Calculated properties

[LAK on r2SCAN geometries] low-density amorphous InGaZnO4 (5.24 g/cm³), O atom (neighbours Ga at 1.82 Å (which has 3 O), Zn at 1.86 Å (3 O), In at 2.26 Å (5 O); 2.61 Å from the defect) at an O vacancy (charge +1; the missing O was bonded to 2 Ga and 2 Zn; nearest metals Ga at 1.7 Å, Ga at 1.9 Å, Zn at 2.5 Å, Zn at 3.3 Å and Zn at 3.7 Å) (remark: not checked against measurements; a learned potential made the glass; this form is never the stable one in HSE06): ¹⁷O a_iso = -36.7 MHz, ¹⁷O hyperfine tensor eigenvalue closest to zero = -25.4 MHz, intermediate-magnitude principal value of the ¹⁷O hyperfine tensor = -25.7 MHz, principal ¹⁷O hyperfine coupling constant of largest magnitude = -58.9 MHz